{"compound": "CoSi2", "space_group": "Fm-3m", "system": "Ga on Co's site", "method": "DFT (PBEsol)", "remark": "not checked against measurements", "formation energy relative to the most stable Ga site in the extreme Co-rich limit, where a native defect has zero formation energy [eV]": 0.94, "formation energy relative to the most stable Ga site in the extreme Si-rich limit, where a native defect has zero formation energy [eV]": 0.00, "formation energy relative to the most stable Ga site, at the midpoint of the chemical potential range [eV]": 0.30}